DFT results

calcium tartrate (CaH4C4O6) (C2221, orthorhombic)
functional: r2SCAN
mean on site force constant (Ca): 122 N/m
mean on site force constant (H): 234 N/m
mean on site force constant (C): 818 N/m
mean on site force constant (O): 446 N/m

Sr2FeO3Br (P4/nmm, tetragonal)
functional: r²SCAN+U+rVV10
mean on site force constant (Sr): 118 N/m
mean on site force constant (Fe): 280 N/m
mean on site force constant (O): 153 N/m
mean on site force constant (Br): 62 N/m

D019 Ti3In (P63/mmc, hexagonal)
functional: r2SCAN
mean on site force constant (Ti): 115 N/m
mean on site force constant (In): 148 N/m

Tl2B2Se7 (C2/c)
functional: r²SCAN+rVV10
mean on site force constant (Tl): 24 N/m
mean on site force constant (B): 220 N/m
mean on site force constant (Se): 146 N/m

Ac2Zr2O7 (Fd-3m, cubic)
functional: r2SCAN
mean on site force constant (Ac): 201 N/m
mean on site force constant (Zr): 303 N/m
mean on site force constant (O): 158 N/m

SrZnCr2O8 (R-3, rhombohedral)
functional: r2SCAN
mean on site force constant (Sr): 46 N/m
mean on site force constant (Zn): 122 N/m
mean on site force constant (Cr): 1004 N/m
mean on site force constant (O): 269 N/m

Ca2Cu (Pnma)
functional: r²SCAN+rVV10
mean on site force constant (Ca): 46 N/m
mean on site force constant (Cu): 59 N/m

Ba2AlSbSe5 (Cmc21, orthorhombic)
functional: r²SCAN+rVV10
mean on site force constant (Ba): 70 N/m
mean on site force constant (Al): 150 N/m
mean on site force constant (Sb): 95 N/m
mean on site force constant (Se): 86 N/m

Ta5W3 (P4/mmm, tetragonal)
functional: r2SCAN
mean on site force constant (Ta): 224 N/m
mean on site force constant (W): 240 N/m

AlMoO3 (P21/m)
functional: r²SCAN+U
mean on site force constant (Al): 366 N/m
mean on site force constant (Mo): 355 N/m
mean on site force constant (O): 257 N/m

BaAg2SiSe2S2 (C2, monoclinic)
functional: r²SCAN+rVV10
mean on site force constant (Ag): 51 N/m
mean on site force constant (Ba): 62 N/m
mean on site force constant (Si): 271 N/m
mean on site force constant (Se): 127 N/m
mean on site force constant (S): 130 N/m

PrMgNi4 (F-43m, cubic)
functional: r2SCAN
mean on site force constant (Pr): 153 N/m
mean on site force constant (Mg): 73 N/m
mean on site force constant (Ni): 107 N/m